- amorphous oxide of In and Ga in the atomic ratio 1:5, O atom (bonded to 3 Ga; 3.73 Å from the defect) at an O vacancy holding one H (charge -1; as H on metal; the missing O was bonded to 3 Ga; nearest metals Ga at 1.6 Å, In at 1.8 Å, Ga at 2.1 Å, Ga at 3.1 Å and Ga at 3.4 Å): HSE06 on r²SCAN geometries (remark: such values missed their lab check; a learned potential made the glass; metals trap two of the electrons, and in HSE06 such forms are almost never as stable as charge +1) quadrupole coupling C_Q of ¹⁷O 6.77 MHz
- a-InGaZnO₄ cooled at a rate of 270 × 10¹² K/s, Ga atom (neighbours O at 1.85, 1.86, 1.86 and 1.93 Å; nearest metal In at 3.05 Å; 2.41 Å from the defect) at an O vacancy (charge +2; the missing O was bonded to 1 In and 2 Ga; nearest metals Ga at 2.1 Å, In at 2.2 Å, Ga at 2.4 Å, Zn at 3.0 Å and Ga at 3.0 Å): HSE06 ΔSCF on r²SCAN geometries (remark: not checked against measurements; a learned potential made the glass; includes a lasting rearrangement of the glass; without the cell's charged background, about 0.2 eV higher per unit of positive charge) core-level Ga 2p binding-energy shift (relative to its element's mean in the defect-free film) 0.52 eV